Computed values

Ti at the Σ5 (210)[001] symmetric tilt grain boundary of Ir (fcc), substitutional at Ir site, 3.03 solute atoms/nm² | r2SCAN | shortest Ti-Ir distance: 2.57 Å | Bader charge of the Ti solute: 1.61 e | expansion normal to the boundary, relative to the clean one: -0.01 Å
polar Pca2₁ phase of Hf₀.₅Zr₀.₅O₂ with 6.25 cat.% Gd and compensating vacancies on 1.56% of O sites, -2% biaxially strained (001) film, disorder represented by a single Hf₁₅Zr₁₅Gd₂O₆₃ SQS, concerted polarization flip along the tetragonal pathway | PBEsol (remark: not checked against measurements) | switching barrier: 42.9 meV per formula unit | energy of the reversed state relative to the start, with the dopants left in place: 21.9 meV per formula unit | spontaneous polarization (half the charge switched along c): 54.2 μC/cm²
clean β-Si₃N₄(0001) surface, Cl atom (bonded to Si of the surface; Cl-surface Si 2.05 Å) of the adsorbed product of the step HfCl3* → HfCl2* + Cl* (earlier: HfCl4 dissociates at its bond to Cl), θ = 0.67 nm⁻² | r2SCAN+rVV10 (remark: the surface is metastable, as it has a lower form; the product may have lower forms) | height above the adsorbate-free surface's top heavy atom: 1.5 Å
O dangling bond (backed by one Si) near the interface of SiO2 on Si(001), 3.8 Å into the amorphous SiO2 from interface 1, total charge 0, reaction: O-H → bare O + H on a nearby anion | RPBE (remark: one path at one site in one model; a route with other bond changes is lower; not checked against measurements) | forward barrier: 2.44 eV | reverse barrier: 0.34 eV
amorphous TiO₂ with 4.1×10¹⁴ OH/cm², reaction [C2H3O2]* + Ru(tmm)(CO)3 → [C2H3O2]Ru(tmm)(CO)2* + CO (Ru(tmm)(CO)3 = tricarbonyl(trimethylenemethane)ruthenium) at a full inhibitor layer of acetic acid (bound by AcOH + OH* → C2H3O2* + H2O; 4.1 per nm²), less one molecule per cell,, 1.46 nm² of surface per supercell | rev-vdW-DF2//r2SCAN+rVV10 (remark: not checked against measurements; one patch of a glass that a learned potential made) | reaction energy (from the separated reactants to the adsorbed products): 0.90 eV | reaction energy (from the separated reactants to the separated products): 1.08 eV
P42/nmc tetragonal Hf₀.₂₅Zr₀.₇₅O₂ containing 3.12% cerium on the metal sites, σ = 0, single SQS configuration, Zr₂₄Hf₇CeO₆₄ | r2SCAN+rVV10 (remark: this method missed its lab check) | mean static permittivity (at fixed strain): 52.9 | lowest principal static permittivity (at fixed strain): 18.6 | middle principal static permittivity (at fixed strain): 68.3 | highest principal static permittivity (at fixed strain): 71.8
the reaction CCCCC* → CCCC* + C* on Rh(211) | harmonic transition-state theory on rev-vdW-DF2 (remark: this method missed its lab check on barriers) | log10 of the forward rate constant in s⁻¹ (200 °C): 2.1 | log10 of the forward rate constant in s⁻¹ (300 °C): 4.1 | log10 of the forward rate constant in s⁻¹ (400 °C): 5.5 | log10 of the backward rate constant in s⁻¹ (300 °C, per site at unit coverages): -5.4
am-InGaZnO₄, O atom (bonded to 1 In and 2 Zn; 1.62 Å from the defect) at an O vacancy holding two H (charge +2; as one H on metal and a hydroxyl; the missing O was bonded to 1 In, 1 Ga and 1 Zn; nearest metals Ga at 1.8 Å, In at 2.4 Å, Zn at 2.5 Å, Zn at 3.0 Å and Ga at 3.6 Å) | LAK on r2SCAN geometries (remark: such values missed their lab check; a learned potential made the glass; the sign means little, as η is near 1) | quadrupole coupling C_Q of ¹⁷O: 4.01 MHz
amorphous phase of In-Ga-Zn-O with 3:1:1 cation stoichiometry, O atom (bonded to 3 In and 1 Ga; 3.45 Å from the defect) at an O vacancy (charge 0; the missing O was bonded to 2 In and 2 Zn; nearest metals In at 1.8 Å, Zn at 2.0 Å, Zn at 2.1 Å, In at 2.4 Å and Zn at 3.2 Å) | LAK on r2SCAN geometries (remark: such values missed their lab check; a learned potential made the glass) | quadrupole coupling C_Q of ¹⁷O: -1.55 MHz
clean (110) surface of molybdenum, Mo atom (bonded to 10 C, and to 3 Mo of the surface) of intact adsorbed Mo(C6H6)2, θ = 0.89 nm⁻² | r2SCAN ΔSCF on r2SCAN+rVV10 geometries (remark: its lab check passed, but had no case like this; partly dissociated, with a bond stretched by over 18%; at best metastable, as a reacted form is lower; less sure for a transition metal in a compound) | core-level Mo 3d5/2 binding energy (from the Fermi level, calibrated to one measured line): 227.98 eV | core-level Mo 3d5/2 binding-energy shift (relative to the substrate's own line): 0.09 eV | initial-state part of the Mo 3d5/2 shift (relative to the substrate's own line): 0.08 eV | final-state (screening) part of the Mo 3d5/2 shift (relative to the substrate's own line): 0.01 eV
the gas-phase ion-pair formation e⁻ + AlH(SMe) → AlH⁺ + SMe⁻ + e⁻ | ωB97M-V//ωB97X-D3(BJ) (remark: not checked against measurements) | thermochemical threshold energy at 0 K: 8.63 eV
fluorinated (-111) surface of monoclinic ZrO₂ with 18.0 F atoms per nm², reaction ZrI2* + F* + HI(g) → ZrI3* + HF(g) at a top Zr atom (originally bonded to already come out onto the surface, 6.4 Å from its site, and has 6 F), with surface reconstruction, 1.33 nm² surface cell | RPBE//r2SCAN+rVV10 (remark: not checked against measurements; a state may be metastable; the surface has many rebuilt forms, and lower ones may exist; the surface is metastable, as it has a lower form) | reaction energy of the ligand's uptake: 0.54 eV
AlCl₂I(ads) → AlCl₂(ads) + I(ads) on Al-terminated γ-TiAl(110) | r2SCAN+rVV10//rev-vdW-DF2 (remark: the same calculation in rev-vdW-DF2 missed its lab check; the saddle is mainly another motion than the bond's breaking; the slab's lower magnetic state isn't used) | activation barrier from the adsorbed reactant: 0.12 eV | energy of the transition state relative to the gas-phase reactant: -2.12 eV
SiO₂(101) surface (α-cristobalite) bearing 4.9 OH/nm² as single silanols, reaction O-Hf(C5H5)(OH)2* + H2O → O-Hf(OH)3* + CpH (co-reactant's ligand exchange; following O-H* + HfCp(NMe2)3 → O-Hf(C5H5)(NMe2)2* + HNMe2 and then O-Hf(C5H5)(NMe2)2* + H2O → O-Hf(C5H5)(NMe2)(OH)* + HNMe2 and then O-Hf(C5H5)(NMe2)(OH)* + H2O → O-Hf(C5H5)(OH)2* + HNMe2; the grafted Hf is bonded to one O of the surface), slab model with a 1.63 nm² lateral cell | transition-state theory on r2SCAN+rVV10 (remark: this method missed its lab check on barriers; a higher saddle may lie on the way) | log10 of the rate constant of crossing the barrier in s⁻¹ (from the adsorbed state, 300 °C): 3.2 | log10 of the rate constant of crossing the barrier in s⁻¹ (from the adsorbed state, 400 °C): 4.7
monoclinic zirconium dioxide [P2₁/c], W substituting for Zr, energetically preferred configuration in each charge state | DD-r2SCAN (remark: not checked against measurements) | relaxation volume (charge +2, Fermi level at the valence band top): -6.9 Å³ | relaxation volume (charge +2, Fermi level at the conduction band bottom): -6.3 Å³ | slope of the formation energy with tensile biaxial strain in the (001) plane (charge +2, Fermi level at the valence band top): 170 meV/% | slope of the formation energy with tensile strain under uniaxial stress along [100] (charge +2, Fermi level at the valence band top): 113 meV/%
amorphous Al₂O₃ with 7.2×10¹⁴ OH/cm², W(CO)6 adsorbed on a full inhibitor layer of aniline (bound by aniline + OH* → C6H6N* + H2O; 4.5 per nm²), lateral cell area 1.11 nm², under 10 Pa of gas | transition-state theory on r2SCAN+rVV10 (remark: not checked against measurements; one patch of a glass that a learned potential made; the slab has a lower form; with estimated vibrations) | log10 of the equilibrium fractional coverage by the intact molecule, ignoring reactions (250 °C): -10.2
Hf(NH)I₂ on the Hf/N-terminated (100) surface of HfN | rev-vdW-DF2 (remark: this method missed its lab check; the program warned about an electronic state) | formation energy (against Hf(s), HI(g), NH3(g) and H2(g)): -5.89 eV
aluminum [Fm-3m], pair of substitutional Ti and P atoms on the Al sublattice, 108-site supercell, pair separation 4.18 Å, lattice-site separation 3.99 Å, 4 common host neighbors | PBEsol on rescaled r2SCAN geometries (remark: the same calculation in r2SCAN missed its lab check on indium's pairs in Cu and Ag; takes r2SCAN's k-mesh correction, which is too large for this functional) | binding energy (positive if they attract): 0.105 eV
gas-phase oxidative addition Ru(dmbd)(CO)2 + H2 → RuH2(dmbd)(CO)2, dmbd: 2,3-dimethylbutadiene | PW6B95-D3(BJ)//ωB97X-D3(BJ) (remark: the same calculation in ωB97M-V missed its lab check on transition metals' reaction enthalpies; a species has a lower, rearranged form; the path may end in a higher isomer of the product) | reaction enthalpy at 298 K: -37.7 kJ/mol
the gas-phase ion-pair formation e⁻ + SiCl3(dmae) → SiCl2(dmae)⁺ + Cl⁻ + e⁻, dmae: 2-dimethylaminoethoxo | r2SCAN-D4//ωB97X-D3(BJ) (remark: not checked against measurements) | thermochemical threshold energy at 0 K: 5.78 eV
the reaction TiCpCl3* → TiCl3* + (Cp)* on Al-terminated Al3Ti(110) | RPBE//rev-vdW-DF2 (remark: only an estimate, as no saddle converged) | activation barrier from the adsorbed reactant: 1.17 eV | energy of the transition state relative to the gas-phase reactant: 1.06 eV
shorted BaTiO₃ FeCAP (P4mm phase, (001) orientation) with SrO-terminated SrRuO₃(001) on both sides, 17 cation planes thick, ending in TiO2, cubic perovskite SrRuO3 strained to fit the film, abrupt single-domain model, with Zr in place of all the outermost cations at its top interface, polarized away from the top interface | RPBE on r2SCAN+rVV10 geometries (remark: not checked against measurements; a band edge is near the Fermi level in r2SCAN+rVV10, so carriers may spill into the film) | shift of the top interface's electron barrier from the stoichiometric interface's: -0.20 eV
lone silver adatom on suspended monolayer graphene with a subnanometre pore of one missing C6 ring, its 6 rim atoms replaced by nitrogen | rev-vdW-DF2 on r2SCAN+rVV10 geometries (remark: the same calculation in r2SCAN+rVV10 missed its lab check) | binding energy (at its deepest site, against the free atom, positive if bound): 2.96 eV | energy relative to an adatom on the pristine sheet (at its deepest site): -2.80 eV
ZrO₂ with the monoclinic P21/c structure and dual cation substitution by Y (3.12%) and V (3.12%), σ = 0, single SQS configuration, Zr₃₀YVO₆₄ | r2SCAN+rVV10 | mean static permittivity (at fixed strain): 21.1 | lowest principal static permittivity (at fixed strain): 16.7 | middle principal static permittivity (at fixed strain): 22.2 | highest principal static permittivity (at fixed strain): 24.2